Computed values

the Σ27 (115)[1-10] symmetric tilt grain boundary in fcc Cu | PBEsol + Landauer transport (remark: the same calculation in r2SCAN missed its lab check; may depend on the cell's size; the boundary changed form in its last relaxation) | specific resistance: 0.122 fΩ m² | mean electron reflection probability: 12.1 % | Landauer conductance per area: 0.9956 ×10¹⁵ S/m²
two-atom system of uncharged Al and Ir in free space, lowest potential curve found, separated-atom asymptote set to zero | scalar-relativistic LDA (remark: not checked against measurements; lacks spin-orbit coupling, which matters here) | interaction energy (0.9 Å apart): 176.0 eV | interaction energy (1 Å apart): 108.9 eV | interaction energy (1.1 Å apart): 67.33 eV | interaction energy (1.2 Å apart): 40.87 eV | interaction energy (1.3 Å apart): 24.21 eV | interaction energy (1.4 Å apart): 13.64 eV